* Ru(0001), with a quarter layer of O in hcp hollows (2×2), surface Ru atom (bonded to O and 9 Ru, and to 2 C and Co of the adsorbate; 1.0 Å below the adsorbate-free surface's top heavy atom) beside reacted dicobalt hexacarbonyl tert-butylacetylene (split into C12H9Co2O6 (on O and Ru) and H (on Ru)), coverage 0.57 per nm²: r2SCAN+rVV10 (remark: other products may be lower) Ru–O bond length 2.04 Å, Ru-Ru bond length (min) 2.68 Å, longest Ru–Ru bond length 2.83 Å, smallest r(Ru–C) to the adsorbed species 2.16 Å, d_max(Ru–C) to the adsorbate 2.22 Å, ruthenium–cobalt bond distance to the adsorbate 2.66 Å